single Ar atom inserted into amorphous WSi$_{2}$, average over simulation cells
functional: DFT (r2SCAN)
remark: not checked against measurements; a site's energy may be too low, if the glass itself settled; a cell of the glass isn't fully settled; the settled glass's own saddles weren't calculated, which makes the barrier unsure; a most stable site has a host atom moved to another place, and a lower one may have been missed; the chain of hops may not join up in DFT; a learned potential made the glass
zero-point correction to the activation energy of diffusion: -0.01 eV